Simulation summary

wurtzite AlN (P63mc), Hf on Al's site next to a vacancy of N, net spin 1 μB at charge -1 and 0 μB at charge -2; DFT-HSE06 (remark: such energies were too low in their lab check); vertical emission energy if radiative (electron capture at charge -1) 0.13 eV; vertical photoionization energy (electron release from charge -2) 1.42 eV; vertical emission energy if radiative (hole capture at charge -2) 4.17 eV; vertical photoionization energy (hole release from charge -1) 5.46 eV
anatase titanium dioxide, Ti-site Co, μ_tot(q = +2) = 3 μB, μ_tot(q = +1) = 2 μB, q = +1 in a metastable atomic configuration; DD-r2SCAN (remark: the same atoms are lower as another defect; the spin is unsure; such values missed their lab check); vertical emission energy if radiative (electron capture at charge +2) 2.10 eV; vertical photoionization energy (electron release from charge +1) 3.62 eV
hexagonal lanthana, La-site Cr, total spin moment of 2 μB in the +1 charge state and 3 μB in the 0 charge state; HISS (remark: such values missed their lab check); vertical emission energy if radiative (electron capture at charge +1) 1.06 eV; vertical photoionization energy (electron release from charge 0) 4.64 eV
zinc-blende SiGe (F-43m), P on Si's site next to a vacancy of Si, an ordered alloy, net spin 0 μB at charge +1 and 1 μB at charge 0; DFT-r2SCAN (remark: the same atoms are lower as another defect; the spin is unsure; such energies were too low in their lab check); vertical emission energy if radiative (electron capture at charge +1) 0.69 eV; vertical photoionization energy (hole release from charge +1) 0.09 eV
ZrSiO4 (I41/amd), vacancy of O, net spin 1 μB at charge +1 and 0 μB at charge 0; HISS (remark: one charge is never the lowest (negative U); such values missed their lab check); vertical emission energy if radiative (electron capture at charge +1) 2.18 eV; vertical photoionization energy (electron release from charge 0) 5.13 eV; vertical emission energy if radiative (hole capture at charge 0) 2.29 eV; vertical photoionization energy (hole release from charge +1) 5.24 eV
wurtzite gallium nitride (No. 186), Ga-site Be paired with Ga-site Mg, total spin moment of 1 μB in the +1 charge state and 0 μB in the 0 charge state; DD-r2SCAN (remark: one charge is never the lowest (negative U); the spin is unsure; such values missed their lab check); vertical emission energy if radiative (electron capture at charge +1) 1.81 eV; vertical photoionization energy (hole release from charge +1) 1.88 eV
ferroelectric orthorhombic hafnia, O-site N, oxygen site having 3 hafnium neighbours, mean distance 2.10 Å, excess of spin-up over spin-down worth 1 μB at charge 0 and 0 μB at charge -1, charge -1 relaxed to a metastable form; DD-r2SCAN (remark: such values missed their lab check); vertical emission energy if radiative (electron capture at charge 0) 2.78 eV; vertical photoionization energy (electron release from charge -1) 5.30 eV; vertical emission energy if radiative (hole capture at charge -1) 1.57 eV; vertical photoionization energy (hole release from charge 0) 4.09 eV
α-quartz silica, Si-site Ge paired with a vacancy on the O sublattice, μ_tot(q = +1) = 1 μB, μ_tot(q = 0) = 0 μB, q = 0 in a metastable atomic configuration; HISS (remark: one charge is never the lowest (negative U); such values missed their lab check); vertical emission energy if radiative (electron capture at charge +1) 3.09 eV; vertical photoionization energy (electron release from charge 0) 6.28 eV; vertical emission energy if radiative (hole capture at charge 0) 2.70 eV; vertical photoionization energy (hole release from charge +1) 5.89 eV